DFT results

Within BEEF-vdW, a (110) slab of full-Heusler Fe2SiTi (6.0 Å thin film) (remark: doubtful) is found to have a vacuum work function of 4.61 eV. A (001) slab of U-Pt compound UPt (space group Cmcm) (9.9 Å thin film) was studied in LDA, where its vacuum work function equals 4.02 eV.